SrLi2SiTe4 (No. 121), +0.8% biaxial strain parallel to (001)
functional: MACE-MPA-0 (machine-learned potential)
remark: without LO-TO splitting
highest zone-center phonon: 318 cm⁻¹

AgAlSnTe4 (No. 82)
functional: r2SCAN
remark: without LO-TO splitting
highest zone-center phonon: 311 cm⁻¹

SrMgGa4 (No. 187)
functional: HISS
remark: without LO-TO splitting
highest zone-center phonon: 218 cm⁻¹

Ti2CuNi3Al2 (P-4m2)
functional: HSE06
remark: without LO-TO splitting
highest zone-center phonon: 344 cm⁻¹